Computed values

[PBEsol on HSE06 geometries] MgO (Fm-3m), Ni on Mg's site, charge -1, spin 1/2, about D2h symmetry (remark: not a gapped ground state in this method): spin population summed over all Mg atoms = -0.02 electrons, spin population summed over all Ni atoms = 0.92 electrons, spin population summed over all O atoms = 0.10 electrons